First-principles data

DFT (PBEsol) gives monoclinic Ni3Ru7 (space group C2/m) a mean bond length between the Ru site and its 12 nearest neighbours of 2.608 Å. DFT (PBEsol) predicts that monoclinic Ru7Co3 (space group C2/m) has a mean bond length between the Ru site and its 12 nearest neighbours of 2.599 Å. DFT (PBEsol) gives monoclinic RuCuCo10 (space group Cm) a mean bond length between the Ru site and its 12 nearest neighbours of 2.491 Å. DFT (PBEsol) gives monoclinic CuAgRu6 (space group C2/m) a mean bond length between the Ru site and its 12 nearest neighbours of 2.675 Å. r2SCAN meta-GGA predicts that Cr3Ru7 (space group C2/m) has a mean bond length between the Ru site and its 12 nearest neighbours of 2.642 Å. DFT (PBEsol) gives monoclinic Ni5Co2Ru2 (space group C2/m) a mean bond length between the Ru site and its 12 nearest neighbours of 2.502 Å. r2SCAN meta-GGA gives monoclinic NiRu2 (space group C2/m) a mean bond length between the Ru site and its 12 nearest neighbours of 2.615 Å.